First-principles data

Compound & Space group & System & Functional & Remark & Result \\
\hline
Pd & Fm-3m & (111) surface, 15.9 Å film & DFT-PBEsol & - & density of states N(E) averaged over approximately E_F ± 0.2 eV 2.278 states/eV per atom \\
Pd2GeSi & Pmc21 & (010) surface, 6.2 Å film & DFT-PBE & - & density of states N(E) averaged over approximately E_F ± 0.2 eV 0.465 states/eV per atom \\
RhRu3 & Cmcm & (001) surface, 4.3 Å thick film & DFT (LDA) & - & density of states N(E) averaged over approximately E_F ± 0.2 eV 1.476 states/eV per atom \\
Mg2CaLi & P4/mmm & (110) surface, 7.7 Å thick film & DFT-PBE & doubtful & density of states N(E) averaged over approximately E_F ± 0.2 eV 0.884 states/eV per atom \\
SnCuAg2 & P2_1/m & (010) surface, 9.1 Å thick film & DFT-PBEsol & - & density of states N(E) averaged over approximately E_F ± 0.2 eV 0.266 states/eV per atom \\
NbTaN2 & Imm2 & (100) surface, 7.4 Å thick film & DFT-PBE & - & density of states N(E) averaged over approximately E_F ± 0.2 eV 0.530 states/eV per atom \\
L21 AlRu2Nb & - & (110) surface, 8.7 Å thick film & DFT-PBE & - & density of states N(E) averaged over approximately E_F ± 0.2 eV 0.589 states/eV per atom \\
Mn2SiGe & P21 & - & DFT-PBEsol & - & density of states N(E) averaged over approximately E_F ± 0.2 eV 0.744 states/eV per atom; spin polarization near the Fermi level -36.24 %; largest local spin magnetic moment μ_spin 1.142 μB \\
CoIr & R-3m & (11-20) surface, 9.2 Å thick film & DFT (LDA) & - & density of states N(E) averaged over approximately E_F ± 0.2 eV 1.548 states/eV per atom; spin polarization near the Fermi level -9.58 %; largest local spin magnetic moment μ_spin 1.510 μB \\
Pt2GeSi & P2_1 & - & r2SCAN+D3(BJ)-ATM+SOC & - & density of states N(E) averaged over approximately E_F ± 0.2 eV 0.272 states/eV per atom \\
PbSnBi2 & P3m1 & - & DFT-PBE & - & density of states N(E) averaged over approximately E_F ± 0.2 eV 0.291 states/eV per atom \\
CrB-type NiZr & - & (010) surface, 9.9 Å thick film & DFT-PBE & - & density of states N(E) averaged over approximately E_F ± 0.2 eV 0.897 states/eV per atom \\
PbTi3 & P63/mmc & - & DFT (LDA) & - & density of states N(E) averaged over approximately E_F ± 0.2 eV 1.091 states/eV per atom \\
TaVSe4 & Cmmm & (100) surface, 8.7 Å thick film & WC & - & density of states N(E) averaged over approximately E_F ± 0.2 eV 0.512 states/eV per atom; spin polarization near the Fermi level 67.01 %; largest local spin magnetic moment μ_spin 1.479 μB \\
Al2NiMn & P4/mmm & (110) surface, 9.9 Å thick film & DFT-PBEsol & - & density of states N(E) averaged over approximately E_F ± 0.2 eV 0.575 states/eV per atom; spin polarization near the Fermi level -23.79 %; largest local spin magnetic moment μ_spin 2.941 μB \\
Ti2SiGe & C2/m & - & DFT-PBE & - & density of states N(E) averaged over approximately E_F ± 0.2 eV 0.546 states/eV per atom; average band velocity magnitude at E_F 3.360 10⁵ m/s \\